Computed values

1. amorphous oxide with a metal composition of In:Ga:Zn = 3:1:2, O atom (bonded to 2 In and 1 Ga; 3.89 Å from the defect) at interstitial H (charge -1; as H on metal; nearest metals Zn at 1.8 Å, In at 1.9 Å, Zn at 2.5 Å, In at 2.7 Å and Ga at 3.3 Å): HSE06 on r2SCAN geometries (remark: such values missed their lab check; a learned potential made the glass; usually not the lowest form at this charge; includes a lasting rearrangement of the glass) ¹⁷O quadrupolar coupling constant C_Q -4.92 MHz
2. 4H-SiC (P63mc), Ni on C's site, 4H polytype, quasi-cubic (k) C site, neutral, 1e20 defects/cm³, averaged over directions: PBEsol (partly with r2SCAN force constants) + T-matrix and Boltzmann transport (remark: the same calculation in r2SCAN missed its lab check; from a small supercell, whose images affect the defect strongly) phonon thermal conductivity kph at 300 K for a Casimir length of 20 nm 21.2 W m-1 K-1, phonon thermal conductivity kph at 300 K for a Casimir length of 100 nm 38.6 W m-1 K-1, phonon thermal conductivity kph at 300 K for a Casimir length of 1000 nm 56.9 W m-1 K-1
3. dangling bond of Si3≡C• type near the SiO₂/4H-SiC(112̄0) interface, interface 2, 0.9 Å inside the 4H-SiC: DFT (r2SCAN) (remark: one site in one model; one charge is only metastable; a lower electronic state wasn't relaxed; the same calculation in HSE06 failed its lab check) +1/0 CTL referenced to the 4H-SiC VBM -0.11 eV
4. gaseous V(OMe)3⁻, quartet, anion of: trimethoxovanadium: ωB97X-D3(BJ) distance from central V to ligand O 1.915 Å, θ(O–V–O) 119 °